DFT results

When TiCa2GeN4 in I-4, no. 82 (biaxial ε∥ = -2%, (001) plane) is calculated with PET-OMat-S+D3(BJ) (machine-learned potential), the cell volume per atom is 13.9 A^3/atom.

When TiOF2 in P4/mmm (at 4.5 GPa) is calculated with LDA, the cell volume per atom is 13.2 A^3/atom.